Computed values

formula, system, method, remark, C_Q (e²qQ/h) of ⁶⁷Zn [MHz]
a-InGaZnO4, "Zn atom (bonded to 5 O; 3.63 Å from the defect) at an O vacancy holding one H (charge +1; as H on metal; the missing O was bonded to 3 In and 1 Ga; nearest metals In at 2.1 Å, In at 2.2 Å, Ga at 2.3 Å, In at 2.3 Å and Ga at 3.3 Å)", HSE06 on r²SCAN geometries, "such values missed their lab check; a learned potential made the glass; the sign means little, as η is near 1", -22.0